Mg3MnO2(BO3)2 (C2/m), (111) surface, ending in O over half a plane of Mg2B2, O, O, O and MgMn | r2SCAN+U | outward relaxation of surface O atoms relative to the slab center: -0.13 Å
ScGe(001) surface (#63), ScGe termination above ScGe | r2SCAN | outward relaxation of surface Sc atoms relative to the slab center: -0.03 Å | outward relaxation of surface Ge atoms relative to the slab center: 0.17 Å